PBE0-D3(BJ)/SMD//B3LYP-D4 gives breaking of the Si-B bond in SiF₃-BH₃⁻ by OH⁻ in aqueous solution, with the anion as a cluster model of boron-doped silicon (3 extra explicit H2O, [etchant] = 1 M, associative pathway) (remark: this method missed its lab check; in ωB97M-V/SMD it lies below a neighboring minimum, so is no barrier from that side; continuum solvation is poor at so high a charge) a ΔG(TS4) vs. separated reactants (Si–B cleavage, 25 °C) of 13.9 kJ mol⁻¹.

ωB97M-V/C-PCM//B3LYP-D4 predicts that neutral Si–N bond hydrolysis in Si(NH₂)₃–N(CH₃)SiH₃ (SiCN cluster model) in water (in neat water with 3 additional explicit waters, associative route) (remark: this method missed its lab check; in ωB97M-V/SMD it lies below a neighboring minimum, so is no barrier from that side) has a Gibbs free energy of the fourth transition state (H transfer) relative to the separated reactants at 25 °C of 42.0 kJ mol⁻¹.